Calculated properties

1. YRu2SiP in I4mm, No. 107: HISS K0 188 GPa
2. Hf3TaBi2P2 in P3m1, No. 156: PBEsol K0 128 GPa
3. Al5N2P3 in R3m: PET-MAD-S 1.6+D3(BJ) (machine-learned potential) K0 111 GPa
4. PtSe2Cl6 in P-1, No. 2: PET-OMat-S+D3(BJ) (machine-learned potential) K0 11 GPa
5. Sr3STe2 in I4/mmm, No. 139: PBEsol K0 39 GPa
6. Ag2TiS3 in Cc: PBEsol K0 46 GPa
7. CmPd2 in Fd-3m, No. 227: PBEsol (remark: not the ground state) K0 137 GPa
8. CdRu2Al3 in P4/mmm, No. 123: PET-OMAD-S (machine-learned potential) K0 143 GPa
9. Na2ScInI4Br2 in P-1, No. 2: SevenNet-l3i5 (machine-learned potential) K0 11 GPa
10. Ba3SrZn2As2Sb2 in Pm: MACE-MPA-0 (machine-learned potential) K0 21 GPa
11. LaAuS2 in C2/m, No. 12: PBEsol K0 40 GPa
12. K2WO4 in Fd-3m: PBEsol K0 43 GPa
13. AgMgInS3 in Cm: PET-OMat-S (machine-learned potential) K0 51 GPa
14. Mg3Zn4S5Se2 in R3m, No. 160: SevenNet-0+D3(BJ) (machine-learned potential) K0 64 GPa
15. RbGaSbH in P3m1, No. 156: SevenNet-l3i5+D3(BJ) (machine-learned potential) K0 27 GPa
16. TiPtSi in P-62m, No. 189: PET-OMAD-S (machine-learned potential) K0 187 GPa
17. AuInSn in F-43m: LDA K0 84 GPa
18. CsSiO6I in P312: SevenNet-0 (machine-learned potential) K0 53 GPa
19. BaSrCrTaO6 in F-43m, No. 216: PBEsol (remark: not the ground state) K0 180 GPa
20. Sr2BiTaO6 in R-3, No. 148: PBEsol K0 131 GPa
21. CaLa2Te3 in P-3m1, No. 164: PBEsol K0 52 GPa
22. CdZn4S4Te in R3m, No. 160: Stillinger-Weber (force field) K0 97 GPa
23. RuPt4 in I4/m, No. 87: HSE06 K0 295 GPa
24. Mn2YBiO6 in R3: PBEsol K0 144 GPa